ScAl₅ in Cmmm, no. 65 / r²SCAN / average volume per atom: 17 Å^3/atom
Zr₆FeNi in Amm2, no. 38 / r²SCAN / Zr 4d partial density of states at the Fermi level per eV per Zr atom: 1.00 / Fe 3d partial density of states at the Fermi level per eV per Fe atom: 0.56 / Ni 3d partial density of states at the Fermi level per eV per Ni atom: 0.37